Computed values

With PBEsol on HSE06 geometries, we obtain for Sc on Mg's site next to Ti on Mg's site in MgO in Fm-3m (charge 0, spin 3/2, about C2v symmetry, nucleus: Ti with 6 O at 2.17 to 2.23 Å, part of the defect and with the most spin) (remark: not checked against measurements; the sign means little, as η is near 1) a quadrupole coupling eQVzz/h of ⁴⁷Ti of -9.47 MHz. Calculations on the reaction N2O* → NO* + N* on Ru(0001) precovered with 0.6 cymene per nm² (1.59 nm² cell, cymene: p-cymene) with harmonic transition-state theory on rev-vdW-DF2 (remark: this method missed its lab check on clean surfaces' barriers; any barrier to entering the layer is left out) yield a log10 of the reaction probability per collision from the gas (300 °C, if the layer doesn't block it) of 0.0. Calculations on the reaction Ti(CH3)Cl3* → Ti(CH3)Cl2* + Cl* on Al-terminated γ-TiAl(110) precovered with 8.8 H per nm² (supercell area of 1.37 nm²) with harmonic transition-state theory on r²SCAN+rVV10//rev-vdW-DF2 (remark: the same calculation in rev-vdW-DF2 missed its lab check on clean surfaces' barriers; the energy of spin polarization is rev-vdW-DF2's; the slab's lower magnetic state isn't used; may be too fast, as any rise to the separated fragments isn't counted) yield a log10 of the forward rate constant in s⁻¹ (200 °C) of 6.1, a log10 of the forward rate constant in s⁻¹ (300 °C) of 7.3, a log10 of the forward rate constant in s⁻¹ (400 °C) of 8.2 and a log10 of the reaction probability per collision from the gas (300 °C, if the layer doesn't block it) of 0.0. With DFT-r2SCAN, we obtain for a Ga atom (bonded to 4 O at 1.82 to 1.85 Å) in In-Ga-Zn oxide (amorphous, 1:2:1 metal atomic ratio) (melt-quench model no. 7, without defects) (remark: such values missed their lab check; a learned potential made the glass) a quadrupole coupling C_Q of ⁷¹Ga of -11.7 MHz and a field-gradient asymmetry η of 0.89. With rev-vdW-DF2//r²SCAN+rVV10, we obtain for the etch step (*Ge)2(*SiH)Ge• + SF6(g) → (*Ge)2(*SiH)GeF + SF5(g) (the dangling bond taking F from SF6) on Si0.5Ge0.5(100)(2×1) with two H per dimer (one on each atom) (cell area 1.22 nm²) (remark: r2SCAN+rVV10 missed its lab check on barriers; one random arrangement of the alloy; semilocal DFT tends to lower or remove radicals' barriers) an activation barrier (from the adsorbed state) of 0.09 eV, a transition-state energy (relative to the separated reactants) of -0.13 eV, a reverse barrier (from the adsorbed products) of 0.97 eV and an overall barrier (largest rise from any state to a later one, desorption included) of 0.39 eV. With HSE06 on r²SCAN geometries, we obtain for Si (Fd-3m) doped with 1.56 at.% substitutional S (7.7×10²⁰ cm⁻³) (regularly spaced neutral dopants, constrained to the pristine r2SCAN cell, no SO coupling) (remark: not checked against measurements) a computed band gap of the undoped host of 1.142 eV. Calculations on adsorbed Al(CH3)2 on Al-terminated NiAl(100) with rev-vdW-DF2 (remark: this method missed its lab check) yield a formation energy (against Al(s), CH4(g) and H2(g)) of 0.03 eV. Calculations on Hg_{Al} in corundum (Al2O3) (charge 0, spin 1/2, about C1 symmetry, nucleus: O with 3 Al at 1.83 to 1.96 Å and 1 Hg at 2.28 Å, 2.69 Å from the atom with the most spin) with PBEsol on HSE06 geometries yield an isotropic ¹⁷O hyperfine coupling a of -8.17 MHz, an axial ¹⁷O hyperfine coupling b (A∥ = a + 2b) of -13.0 MHz, a quadrupole coupling eQVzz/h of ¹⁷O of 1.66 MHz and a net spin on the atom (in its Voronoi cell) of 0.078 electrons. With optB88-vdW//rev-vdW-DF2, we obtain for the reaction MoOI4* → MoOI3* + I* on Mo/Si-terminated tetragonal MoSi2(110) (remark: the same calculation in rev-vdW-DF2 missed its lab check) an activation barrier from the adsorbed reactant of 0.12 eV and an energy of the transition state relative to the gas-phase reactant of -6.28 eV. With ωB97X-D3(BJ), we obtain for the complex of ReClF5 with AlCl2F formed when ReF6 and AlCl3 exchange ligands in the gas phase (total electron spin 1/2) a Al-F distance (bond that the reaction forms) of 1.66 Å and a Al-F Mayer bond order (bond that the reaction forms) of 1.06. Calculations on octafluorocyclobutane adsorbed on hydroxylated wurtzite ZnO(0001), with 5.6 bridging OH per nm² (molecular adsorption, coverage 0.92 nm⁻²) with RPBE-D3//r²SCAN+rVV10 (remark: not checked against measurements; the slab has an unscreened polarization field) yield an adsorption energy (negative if bound) of -0.27 eV. Calculations on an extra Mo atom in amorphous MgSiO3 (charge +4, Fermi level at mid-gap, mean over cells' lowest sites) with r²SCAN+rVV10 on r²SCAN geometries (remark: not checked against measurements; a learned potential made the glass) yield a solution energy (against bulk Mo) of 4.47 eV and a solution energy (against a free Mo atom) of -1.52 eV. Calculations on an isolated slab with 3 metal-atom layers built from bulk ferroelectric Pca21 HfO2 in the (111) orientation (polar along c, 1×2 lateral cell, O²⁻ excess on the positive face and equal deficit on the negative face, each 1 per 90 Å²) with r²SCAN+rVV10 (remark: not checked against measurements) yield a surface stress along the cell's 7.11 Å edge (positive if tensile) of 4.18 N/m and a magnitude of the shear surface stress along the cell's 7.11 Å edge of 0.71 N/m. With DFT-HSE06, we obtain for a Ge vacancy with added 3 H near the interface of pseudomorphic Si0.5Ge0.5 on Si(001) (at a depth of 3.5 Å in the Si0.5Ge0.5 from interface 1) (remark: one site in one model; this method missed its lab check) an isotropic Ge-73 hyperfine coupling of the atom with the most spin (charge state 0) of -152.0 MHz. With r²SCAN with half a core hole, we obtain for an O atom (neighbours Ga at 1.82 Å (which has 4 O), Zn at 1.88 Å (3 O), In at 2.54 Å (4 O); 3.37 Å from the defect) at an O vacancy (charge 0; the missing O was bonded to 2 In and 1 Ga; nearest metals In at 1.5 Å, Ga at 1.9 Å, Zn at 3.0 Å, In at 3.1 Å and Ga at 3.4 Å) in underdense amorphous InGaZnO4 of density 4.75 g/cm³ (broadened by 1 eV, energy scale aligned to the experimental peak of ZnO) (remark: such values missed their lab check; a learned potential made the glass; includes a lasting rearrangement of the glass) an onset of the O K-edge absorption (where the cross-section reaches 0.25 Mb) of 531.25 eV, a centroid of the O K-edge absorption (over 528 to 548 eV) of 538.64 eV, a peak energy of the O K-edge absorption (1st of 3 peaks) of 534.2 eV, a peak energy of the O K-edge absorption (2nd of 3 peaks) of 539.0 eV and a peak energy of the O K-edge absorption (3rd of 3 peaks) of 541.8 eV. With HSE06 on r²SCAN geometries, we obtain for an O atom (bonded to 2 Ga and 1 Zn; 2.78 Å from the defect) at an O vacancy holding two H (charge 0; as two H on metals; the missing O was bonded to 2 Ga and 1 Zn; nearest metals Ga at 1.8 Å, Ga at 1.9 Å, Zn at 2.4 Å, Zn at 2.6 Å and Ga at 3.4 Å) in amorphous ternary oxide containing gallium and zinc in a mole ratio of 1 to 1 (remark: such values missed their lab check; a learned potential made the glass; includes a lasting rearrangement of the glass) a quadrupole coupling C_Q of ¹⁷O of 4.10 MHz. Calculations on the (C_{As} + V_{As}) complex in zinc-blende GaAs (charge +1, spin 1/2, about Cs symmetry, nucleus: As with 4 Ga at 2.44 to 2.47 Å, 2.44 Å from the atom with the most spin) with DFT-HSE06 (remark: this charge is never the stable one; the isotropic part lacks core polarization; in a test radical the isotropic part was over 25% off the all-electron value) yield an isotropic ⁷⁵As hyperfine coupling a of 25.7 MHz and an axial ⁷⁵As hyperfine coupling b (A∥ = a + 2b) of 14.2 MHz. Calculations on an ordered monolayer of the thiol C10H5F17S (R-SH → RS* + H*, R = 1H,1H,2H,2H-perfluorodecyl, H* on a surface anion) on bare (001) surface of the monoclinic polymorph of ZrO2 (grafting density 3.73 molecules/nm², 1 per simulation cell) with BEEF-vdW on rev-vdW-DF2 geometries (remark: this kind of calculation missed its lab check; such changes were mostly too negative; the surface may rebuild to a lower form) yield a change in work function on coating (the step in the vacuum level, with no band bending) of 0.56 eV. With DFT-HSE06, we obtain for the (Nb_{Sn} + Zn_{Sn}) complex in rutile SnO2 in P42/mnm, tetragonal (charge 0, spin 1/2, about Cs symmetry, nucleus: Zn with 5 O at 2.00 to 2.27 Å, part of the defect, 2.27 Å from the atom with the most spin) (remark: the isotropic part lacks core polarization) an isotropic ⁶⁷Zn hyperfine coupling a of -5.05 MHz and an axial ⁶⁷Zn hyperfine coupling b (A∥ = a + 2b) of -0.19 MHz. With r²SCAN with HSE06 band edges, we obtain for Ag_{Zn} in zinc-blende ZnS (at the chemical-potential limit giving the lowest formation energy, Δμ(Ag) = -0.17 eV, Δμ(Zn) = -1.93 eV (elemental references)) (remark: the defect may not keep this charge in a larger cell; not checked against measurements) a formation energy with Fermi level at valence band top (charge +1) of 1.06 eV. Calculations on the etch step H2O2(g) → H2O (near the surface, with no covalent bond to it) + O (on the site's own Si and its neighbour H), with the surface's Si-H parted (the first reaction of H2O2 near the Si-Si back bond of (*Si)(*SiH)2SiH) on H-terminated Si(110) (one H per surface Si atom) (cell area 1.25 nm²) with r²SCAN+rVV10 (remark: not checked against measurements) yield an adsorption energy before reaction (negative if bound) of -0.22 eV and a reaction energy (from the separated reactants to the product) of -4.49 eV. With r²SCAN+rVV10, we obtain for a shorted capacitor of polar (Pca21) Hf0.5Zr0.5O2 (111) between Pt(111) electrodes (6 cation planes thick, ordered alloy, fcc Pt strained to fit the film, abrupt single-domain model, polarization counted from cubic fluorite, with Ta in place of all the outermost cations and 1/2 O added for each outermost cation at its top interface, polarized away from the top interface, planes counted from the interface that the polarization points away from) (remark: not checked against measurements; an electrode reconstructed) an out-of-plane polar cation-anion offset in cation plane 1 of -0.04 Å, an out-of-plane polar cation-anion offset in cation plane 2 of 0.19 Å, an out-of-plane polar cation-anion offset in cation plane 3 of 0.18 Å, an out-of-plane polar cation-anion offset in cation plane 4 of 0.18 Å, an out-of-plane polar cation-anion offset in cation plane 5 of 0.18 Å and an out-of-plane polar cation-anion offset in cation plane 6 of 0.25 Å. Calculations on the transition state of the gas-phase reaction Hf(N(CH3)2)3Cp + cyclo[CH2SiH2CH2SiH2] → Hf(CH2SiH2CH2SiH2(cyclo[CHCHCHCHCH]))(N(CH3)2)3 (singlet path; second reactant: a molecular model of a carbosilane ring of two Si; surface modeled: a low-k organosilicate) with ωB97X-D3(BJ) (remark: another of the model's groups binds in the highest saddle, which may lie too low) yield a magnitude of the imaginary frequency of 131 cm-1, a Hf-Si distance (additional bond between the two reactants) of 2.92 Å, a Hf-Si Mayer bond order (additional bond between the two reactants) of 0.24, a Hf-H distance (additional bond between the two reactants) of 2.25 Å, a Hf-H Mayer bond order (additional bond between the two reactants) of 0.19 and a C-Si distance (additional bond between the two reactants) of 2.66 Å. With r²SCAN with half a core hole, we obtain for an O atom (neighbours Zn at 1.94 Å (which has 5 O), Zn at 2.01 Å (4 O), In at 2.21 Å (6 O), In at 2.21 Å (5 O); 3.73 Å from the defect) at an O vacancy (charge 0; the missing O was bonded to 1 Ga and 3 Zn; nearest metals Ga at 1.6 Å, Zn at 1.7 Å, Zn at 1.9 Å, Zn at 2.4 Å and Zn at 3.4 Å) in In-Ga-Zn oxide (amorphous, 2:1:3 metal atomic ratio) (broadened by 1 eV, energy scale aligned to the experimental peak of ZnO) (remark: such values missed their lab check; a learned potential made the glass) an onset of the O K-edge absorption (where the cross-section reaches 0.25 Mb) of 531.44 eV, a centroid of the O K-edge absorption (over 528 to 548 eV) of 538.45 eV, a peak energy of the O K-edge absorption (1st of 3 peaks) of 533.5 eV, a peak energy of the O K-edge absorption (2nd of 3 peaks) of 537.8 eV and a peak energy of the O K-edge absorption (3rd of 3 peaks) of 544.5 eV. Calculations on H_{i} in ordered Mg0.5Zn0.5Se in P-4m2, tetragonal (alloy with ordered site occupancies, growth conditions best suited to forming the defect, μ_H − μ_H(elemental) = -0.71 eV) with r²SCAN+rVV10 with HSE06 band edges (remark: a lower state may be missing; not checked against measurements) yield a formation energy with Fermi level at valence band top (charge +1) of 0.41 eV, a formation energy with Fermi level at valence band top (charge -1) of 3.93 eV and a formation energy with Fermi level in mid gap of 1.89 eV. With DFT-r2SCAN, we obtain for O_{i} in w-AlN (M_tot = 1 μ_B at q = -1, M_tot = 0 μ_B at q = -2, metastable state at q = -1) (remark: one charge is never the lowest (negative U); from an extrapolated curve; such barriers missed their lab check, and real ones can be far lower) a classical capture barrier from the configuration-coordinate curves (hole capture at charge -2) of 0.86 eV. Calculations on a Ga-site vacancy close to the interface of SiO2 on the polar GaN faces (1.2 Å into the GaN from interface 2, the N face, (000-1), of GaN against SiO2, at a site bonded to 4 N, Fermi level at the VBM of GaN, against α-Ga) with DFT-r2SCAN (remark: one site in one model; the defect moves or rebonds away from this site; not checked against measurements) yield a formation energy (charge -1) of 7.22 eV and a formation energy (charge -2) of 8.57 eV. Calculations on H2(ads) → 2 H(ads) on the Rh(211) surface with a preadsorbed hfac coverage of 2.2 nm⁻² (1.78 nm² cell, hfac: hexafluoroacetylacetonate) with harmonic transition-state theory on RPBE//rev-vdW-DF2 (remark: it may split as it lands; the search may have missed a lower arrangement of the layer; the reactant is unbound in this method, so this means little) yield a log10 of the forward rate constant in s⁻¹ (200 °C) of 13.0, a log10 of the forward rate constant in s⁻¹ (300 °C) of 13.1 and a log10 of the forward rate constant in s⁻¹ (400 °C) of 13.1. Calculations on an ordered monolayer of the carboxylic acid C13H10O2 (R-COOH → RCOO* + ½ H2, R = biphenyl-4-yl) on bare Pt(111) (4.28 molecules per nm², 2 per cell) with r²SCAN+rVV10 on rev-vdW-DF2 geometries (remark: this kind of calculation missed its lab check; such changes were mostly too negative) yield a change in work function on coating of -2.35 eV. Calculations on SiH4 adsorbed on Si-terminated IrSi(011) (axes b < a < c) precovered with 5.7 F per nm² (1.57 nm² cell) with rev-vdW-DF2 (remark: the surface itself rearranges; an adsorbed state may be short-lived; it may split as it lands; the layer has a lower arrangement that the search missed) yield a net Bader charge on the adsorbate of 0.18 e, a work function change on adsorption of -0.46 eV and a highest harmonic wavenumber of the adsorbate of 2240 cm-1. With DD-r²SCAN, we obtain for Zn_{Si} in 4H-SiC (at a hexagonal (h) Si lattice site, total spin moment 1 μB in the -1 charge state and 0 μB in the -2 charge state) (remark: such values missed their lab check) a vertical emission energy if radiative (electron capture at charge -1) of 1.66 eV, a vertical photoionization energy (electron release from charge -2) of 2.44 eV, a vertical emission energy if radiative (hole capture at charge -2) of 1.06 eV and a vertical photoionization energy (hole release from charge -1) of 1.85 eV. With r²SCAN with HSE06 band edges, we obtain for Mo_{Al} in luzonite Ga0.75Al0.25As (chemically ordered alloy) a zero phonon line (hole capture at charge 0) of 0.95 eV, a relaxation energy (hole capture at charge 0) of 0.06 eV and an emission width at 300 K (hole capture at charge 0) of 0.13 eV.